DFT results

[r2SCAN] ordered Ga₀.₅Al₀.₅Sb [No. 31]: electron effective mass = 0.16 electron masses
[r2SCAN] Ni₆MgAs₂P₂ [No. 38]: calculated band gap = 0.00 eV
[MACE-MPA-0 (machine-learned potential)] Pb5SnS6 [P2/m], (110) surface, 7.2 Å film: surface energy = 0.26 J/m²
[HSE06] potassium aurate (KAuO₂) [No. 63], (100) surface, 4.3 Å thick: calculated smallest direct gap = 3.726 eV
[PBEsol] CaSr₄Ba [No. 38]: mean distance from Sr to its 12 nearest neighbours = 4.166 Å
[HSEsol] Cd₃BeS₄(100) surface [No. 121], 11.2 Å thick: ionization energy = 6.77 eV
[r2SCAN] RbHg2InTe4 [I222], neutral Hg-on-In antisite, 32-atom cell, from the pure elements: formation energy = 1.85 eV
[r2SCAN] NbHfLaN₃(100) surface [No. 11], 11.1 Å thick: work function = 2.96 eV
[MACE-MPA-0 (machine-learned potential)] geikielite (magnesium metatitanate), sodium on the magnesium site, 1-in-8 replacement: substitution energy = 3.28 eV
[HSE06] WIr [P4/mmm], (110) surface, 7.8 Å film: work function = 4.90 eV
[HSE12s] ScGdGe(100) surface [No. 139], 6.3 Å thick: magnetic moment = 2.83 μB per atom
[HSE06] GaCdZnAgTe₄ [No. 6]: formation energy = -0.43 eV per atom